SrRu2O6 (space group P-31m), start: r²SCAN by spin-polarised G₀W₀@r2SCAN → E(lowest empty d) − E<sub>CBM</sub> (G0W0, r2SCAN starting point) 0.00 eV
FeSbO<sub>4</sub> (space group Cmmm), start: r²SCAN by spin-polarised G₀W₀@r2SCAN → E(lowest empty d) − E<sub>CBM</sub> (G0W0, r2SCAN starting point) 0.00 eV
Ti<sub>3</sub>Cu<sub>2</sub>O<sub>8</sub> (space group C2/m), start: r²SCAN by spin-polarised G₀W₀@r2SCAN → E(lowest empty d) − E<sub>CBM</sub> (G0W0, r2SCAN starting point) 0.00 eV
TiCoCs<sub>4</sub>O<sub>6</sub> (space group Amm2), start: r²SCAN by spin-polarised G₀W₀@r2SCAN → E(lowest empty d) − E<sub>CBM</sub> (G0W0, r2SCAN starting point) 0.00 eV
NiO (space group Fm-3m), start: r²SCAN by spin-polarised G₀W₀@r2SCAN → E(lowest empty d) − E<sub>CBM</sub> (G0W0, r2SCAN starting point) 0.24 eV
La2TiVO6 (space group P21/c), start: r²SCAN by spin-polarised G₀W₀@r2SCAN → E(lowest empty d) − E<sub>CBM</sub> (G0W0, r2SCAN starting point) 0.00 eV
Pd<sub>3</sub>Ni<sub>5</sub>O<sub>12</sub> (space group R3), start: r²SCAN by spin-polarised G₀W₀@r2SCAN → E(lowest empty d) − E<sub>CBM</sub> (G0W0, r2SCAN starting point) 0.00 eV